First-principles data

r2SCAN+rVV10 gives Dy3BiO4Cl4 (Amm2) a volume of 17.1 Å³ per atom.

DFT-r2SCAN gives Au1 S2 Y1 (No. 194) a volume of 26.7 Å³ per atom.

DFT-HSE06 gives β-NaFeO2-type MgSnN2 a volume of 13.8 Å³ per atom.

DFT-HSE06 predicts that AgCd2AlS4 (I-42m) has a volume of 23.4 Å³ per atom.